Compound; Space group; Case; Method; Mean electron mass [electron masses]
Ge3SnSi2N8; Pm; -; DFT (PBEsol); 0.30
ZnSiN2; P3m1; -; PW91; 0.24
PtS2; P-3m1; two-dimensional crystal, layer count 3; rev-vdW-DF2; 0.36
Hf2ZrTiS8; P2/m; two-dimensional crystal, layer count 2; vdW-DF-C09; 0.53